27R-silicon carbide, -2% [0001] uniaxial strain by DFT (PBEsol) -> E_strain 7.044 meV atom⁻¹, σ_uniaxial (tensile > 0) -10.99 GPa
ordered Si0.25Ge0.75O2 (space group P-4), (001) biaxial strain, ε = +1.2% by DFT (PBEsol) -> E_strain 0.508 meV atom⁻¹, average of the two in-plane principal stresses (tension taken as positive) 0.435 GPa
chalcopyrite copper gallium diselenide, -1.6% [100] uniaxial strain by CHGNet 0.3.0+D3(BJ) (machine-learned potential) -> E_strain 0.208 meV atom⁻¹, σ_uniaxial (tensile > 0) -0.149 GPa
zinc blende Si0.5Ge0.5, shear strain of +1.2% between the [001] and [110] directions by Tersoff (force field) -> E_strain 0.666 meV atom⁻¹, tangential stress 0.836 GPa
Sr2Ir2AlSi (space group P4mm), (001) biaxial strain, ε = -1.5% by MACE-MPA-0 (machine-learned potential) -> E_strain 4.700 meV atom⁻¹, average of the two in-plane principal stresses (tension taken as positive) -2.078 GPa
ScMoN3 (space group Ama2), (100) biaxial strain, ε = +4.5% by optB88-vdW -> E_strain 23.27 meV atom⁻¹, average of the two in-plane principal stresses (tension taken as positive) 5.060 GPa
Be3ZnSeTe3 (space group Pm), (100) biaxial strain, ε = -1% by DFT (PBEsol) -> E_strain 1.937 meV atom⁻¹, average of the two in-plane principal stresses (tension taken as positive) -1.424 GPa
CaMgVI6 (space group P312), (0001) biaxial strain, ε = -1% by MACE-MPA-0+D3(BJ) (machine-learned potential) -> E_strain 1.190 meV atom⁻¹, average of the two in-plane principal stresses (tension taken as positive) -0.543 GPa
Li5HF4 (space group R-3m), +3% equibiaxial strain in (0001), other strain components zero by DFT (r2SCAN) -> E_strain 7.391 meV atom⁻¹, average of the two in-plane principal stresses (tension taken as positive) 4.633 GPa
rhombohedral bismuth telluride (space group R-3m), uniaxial strain ∥ [11-20]: +3%, transverse dimensions constant by rev-vdW-DF2 -> E_strain 6.390 meV atom⁻¹, σ_uniaxial (tensile > 0) 1.835 GPa
ordered Cs1.5Rb0.5Te (space group P-4m2), +1.5% equibiaxial strain in (001), other strain components zero by vdW-DF3-opt1 -> E_strain 2.081 meV atom⁻¹, average of the two in-plane principal stresses (tension taken as positive) 0.398 GPa
coloradoite (mercury telluride), (001) biaxial strain, ε = +2.4% by PET-MAD-S 1.6+D3(BJ) (machine-learned potential) -> E_strain 2.965 meV atom⁻¹, average of the two in-plane principal stresses (tension taken as positive) 0.625 GPa
vacancy-ordered double perovskite rubidium hexabromostannate, (001) biaxial strain, ε = +2.25% by DFT (PBEsol) -> E_strain 1.538 meV atom⁻¹, average of the two in-plane principal stresses (tension taken as positive) 0.328 GPa
MgTl2SiTe4 (space group I-42m), -1.5% [100] uniaxial strain by AM05 -> E_strain 0.550 meV atom⁻¹, σ_uniaxial (tensile > 0) -0.371 GPa
CsK2TlCl4 (space group P2/m), +2.4% equibiaxial strain in (001), other strain components zero by DFT (r2SCAN) -> E_strain 4.472 meV atom⁻¹, average of the two in-plane principal stresses (tension taken as positive) 0.822 GPa
magnesium silicide (Mg2Si) (space group Fm-3m), (111) biaxial strain, ε = +2% by DFT (PBEsol) -> E_strain 6.650 meV atom⁻¹, average of the two in-plane principal stresses (tension taken as positive) 2.443 GPa
Si5C3Ge2 (space group I-4m2), -1.6% biaxial strain in the (001) plane by DFT (PBEsol) (remark: doubtful) -> E_strain 4.401 meV atom⁻¹
HfZrGe2O8 (space group I-4m2), (100) biaxial strain, ε = +1.5% by PET-OMat-S (machine-learned potential) -> E_strain 7.188 meV atom⁻¹, average of the two in-plane principal stresses (tension taken as positive) 6.216 GPa
2H-tungsten diselenide, (0001) biaxial strain, ε = +4.5% by optB88-vdW -> E_strain 53.11 meV atom⁻¹, average of the two in-plane principal stresses (tension taken as positive) 8.234 GPa
BiSbIn2O6 (space group Pmn2_1), +1% [001] uniaxial strain by DFT (PBEsol) -> E_strain 0.557 meV atom⁻¹, σ_uniaxial (tensile > 0) 1.329 GPa
InSn (space group P4/mmm), -1% [100] uniaxial strain by DFT-LDA (remark: doubtful: the k-mesh, or the interpolation on it, may be too coarse) -> E_strain 0.557 meV atom⁻¹, σ_uniaxial (tensile > 0) -0.853 GPa
BiSbAlS4Br (space group Cm), (001) biaxial strain, ε = -1.6% by r²SCAN+D3(BJ) -> E_strain 3.592 meV atom⁻¹, average of the two in-plane principal stresses (tension taken as positive) -1.543 GPa
In3GaSe2S2 (space group R3m), -1.5% [11-20] uniaxial strain by rVV10 -> E_strain 1.205 meV atom⁻¹, σ_uniaxial (tensile > 0) -0.942 GPa
ordered Sn0.5Si0.5O2 (space group Cmmm), (001) biaxial strain, ε = -3% by DFT (r2SCAN) -> E_strain 28.44 meV atom⁻¹, average of the two in-plane principal stresses (tension taken as positive) -15.64 GPa